First-principles data

Q: What does v2-sregTM give for AlGaN2 [P21/m]?
A: The density of states N(E) averaged over approximately E_F ± 0.2 eV is 0.210 states/eV per atom.

Task: estimate the DFT-r2SCAN result for Ni2RhAl5 [Imm2].
Answer: ΔE_f -0.53 eV per atom